When ordered Ga₀.₇₅Al₀.₂₅Sb in P4̄3m, no. 215 is calculated with DFT-r2SCAN, the Eg at 300 K (r2SCAN+rVV10) is 0.62 eV.